According to MACE-MPA-0 (machine-learned potential), a (1 0 0)-oriented BiSr2RbO5 surface (Immm, No. 71) (4.2 Å film) has a surface energy of 0.59 J/m².
According to r2SCAN meta-GGA, the (010) surface of CrRh5 (Cmmm) (5.6 Å film) has a surface energy of 2.43 J/m².
At the r2SCAN+D3(BJ) level, the (11-20) surface of MgScCu2Ga2 (P-3m1) (10.6 Å film) shows a surface energy of 1.77 J/m².
According to PBEsol+D3(BJ), a (0 0 1)-oriented AlIn2 surface (C2/c, No. 15) (6.7 Å film) (remark: doubtful: it includes the strain energy of another functional's geometry) has a surface energy of 0.92 J/m².
According to DFT (PBEsol), a (0 1 0)-oriented ZnCd2Te3 surface (Cc, No. 9) (6.7 Å film) has a surface energy of 0.31 J/m².
At the DFT (PBEsol) level, the (100) surface of Ag2Zn8Ga (C2/m) (13.4 Å film) shows a surface energy of 1.17 J/m².
At the HSE06 hybrid DFT level, a (1 0 0)-oriented SnRh2Y surface (I4/mmm, No. 139) (8.9 Å film) (remark: doubtful: it includes the strain energy of another functional's geometry) shows a surface energy of 1.24 J/m².
At the HISS level, the (110) surface of V3Cr5 (P4/mmm) (4.0 Å film) (remark: doubtful: it includes the strain energy of another functional's geometry) shows a surface energy of 3.61 J/m².
According to N12, a (1 0 0)-oriented Zn2CdMg2S5 surface (I-4m2, No. 119) (5.9 Å film) (remark: doubtful: it includes the strain energy of another functional's geometry) has a surface energy of 0.48 J/m².
At the r2SCAN meta-GGA level, the (100) surface of CaMnRhP2 (I-4m2) (5.9 Å film) (remark: doubtful: it includes the strain energy of another functional's geometry) shows a surface energy of 1.26 J/m².
According to PBEsol+U, a (0 1 0)-oriented NiY6Br10 surface (P-1, No. 2) (8.1 Å film) (remark: doubtful: it includes the strain energy of another functional's geometry) has a surface energy of 0.10 J/m².
According to MS-PBEl, a (1 1 0)-oriented PdPtSc2 surface (Fm-3m, No. 225) (13.8 Å film) (remark: doubtful: it includes the strain energy of another functional's geometry) has a surface energy of 1.28 J/m².
According to r2SCAN meta-GGA, a (1 0 0)-oriented IrSrSi surface (P4/nmm, No. 129) (6.1 Å film) has a surface energy of 1.18 J/m².
According to DFT-LDA, a (0 0 1)-oriented ordered PbS0.5Te0.5 surface (C2/m, No. 12) (7.2 Å film) (remark: doubtful: it includes the strain energy of another functional's geometry) has a surface energy of 0.50 J/m².
According to SevenNet-0 (machine-learned potential), a (1 1 0)-oriented Ge3C2 surface (Imm2, No. 44) (4.9 Å film) has a surface energy of 1.11 J/m².
At the rMS-RPBEl level, the (100) surface of BaZn2AlSn (I4mm) (11.5 Å film) (remark: doubtful: it includes the strain energy of another functional's geometry) shows a surface energy of 0.68 J/m².
According to PET-OMat-S (machine-learned potential), the (001) surface of IrCo6Ni5 (Immm) (10.4 Å film) has a surface energy of 2.47 J/m².
According to DFT (PBEsol), a (0 1 0)-oriented NiCoZr2 surface (P21/m, No. 11) (8.0 Å film) has a surface energy of 2.13 J/m².
At the DFT (PBEsol) level, a (11-20)-oriented hexagonal perovskite NiBaO3 surface (11.2 Å film) shows a surface energy of 0.90 J/m².
According to PET-OMat-S (machine-learned potential), the (11-20) surface of BaTlSb (P63mc) (9.7 Å film) has a surface energy of 0.35 J/m².
At the HSE06 hybrid DFT level, a (1 0 0)-oriented NbScSi surface (I4/mmm, No. 139) (3.8 Å film) (remark: doubtful: it includes the strain energy of another functional's geometry) shows a surface energy of 2.00 J/m².
At the rigid-ion Morse (force field) level, a (1 1 0)-oriented ZrGeO4 surface (I41/amd, No. 141) (7.1 Å film) shows a surface energy of 1.94 J/m².
According to r2SCAN meta-GGA, a (0 0 1)-oriented RuMgO4 surface (P2/c, No. 13) (12.6 Å film) has a surface energy of 1.14 J/m².
According to HISS, a (0 0 1)-oriented CuKS surface (Pnma, No. 62) (6.2 Å film) (remark: doubtful: it includes the strain energy of another functional's geometry) has a surface energy of 0.22 J/m².